First-principles data

DD-PBE0 on HSE06 geometries run on bixbyite In2O3 in Ia-3, #206, N–N complex (N_O–N_O), charge +1, spin 1/2, about C2 symmetry, nucleus: In with 4 O at 2.12 to 2.16 Å and 2 N at 2.22 Å, 2.22 Å from the atom with the most spin (remark: the isotropic part lacks core polarization) finished: ¹¹⁵In isotropic hyperfine constant = -432 MHz, anisotropic ¹¹⁵In hyperfine interaction constant b (A∥ = a + 2b) = 24.6 MHz